DFT results

transition-state theory on r²SCAN+rVV10 run on amorphous Al2O3 with 7.2 OH/nm², reaction C4H10O3P* + H* → BuPO3H2 at a full inhibitor layer of butylphosphonic acid (bound by BuPO3H2 + OH* → PC4H10O3* + H2O; 5.4 per nm²), 1.11 nm² cell (remark: this method missed its lab check on layers' densities and losses; a higher saddle may lie on the way; one patch of a glass that a learned potential made; the slab has a lower form) finished: Arrhenius activation energy E_a,f of the forward step, T = 250 °C = 1.19 eV, logarithmic forward prefactor log10(ν_f/s⁻¹) at 250 °C = 13.0, 250 °C rate constant in the forward direction, as log10(k/s⁻¹) = 1.6